Computed values

Q: What does DFT (r2SCAN) give for HgMoO4 (space group C2/c)?
A: The aa component of the lattice thermal conductivity tensor at room temperature (BTE with r2SCAN force constants) is 4.48 W/mK, the κL along b at room temperature (r2SCAN, phonon BTE) is 1.56 W/mK, the κph ∥ c (300 K, BTE, r2SCAN) is 3.56 W/mK, the phonon mean free path at which the normalized cumulative κL reaches 0.5 (BTE with r2SCAN, T = 300 K) is 19.2 nm, the direction-averaged phonon thermal conductivity of the isotopically pure crystal at room temperature from the Boltzmann transport equation with r2SCAN is 2.95 W/mK and the four-phonon scattering fraction for heat-carrying modes at room temperature from the Boltzmann transport equation with r2SCAN is 13.9 %.